formula, space group, case, method, EA [eV]
zinc-blende ScN, F-43m, "(110) surface plane, slab thickness = 6.8 Å", GGA-PBE, 2.1
AuAlAsBr, Cc, "(010) surface, 18.2 Å film", GGA-PBE, 3.6
ScTaO₄, I4₁md, "(110) surface plane, slab thickness = 9.5 Å", GGA-PBE, 4.0
Al3BN4, -, sheet, HSE, 2.0